DFT results

1. α-cristobalite SiO2(101) slab bearing 4.9 single silanols (≡Si-OH) per square nanometer of surface, band of the antisymmetric N-C stretch of CH2 bonded to C and N (mixed with the rock of CH3 bonded to C; one mode per cell) at the reacting site after the step O-H* + SiMe3(NEt2) → O-SiMe2(NEt2)* + CH4, 1.6 nm² cell: r²SCAN+rVV10 (remark: the product may have lower forms) average length of the stretching bonds 1.481 angstrom, bond-parallel Cartesian force constant k∥ between the two bonded atoms 16.3 eV/Å², share of the assigned vibration in the band 49 %
2. β-Si3N4(0001) with 6.0 NH2/nm² and 6.0 NH/nm², band of the Si-N stretch of NH2 bonded to Hf and Si (the higher in wavenumber of 2 such; one mode per cell) at the reacting site after the step N-H* + N-Hf(NH2)3* → (N)2Hf(NH2)2* + NH3 (earlier: HfCl4 binds at N-H and loses Cl as HCl, then NH3 replaces the grafted group's Cl with NH2, releasing HCl (three times)), 1.5 nm² cell: r²SCAN+rVV10 (remark: the product may have lower forms) average length of the stretching bonds 1.751 angstrom, bond-parallel Cartesian force constant k∥ between the two bonded atoms 18.0 eV/Å²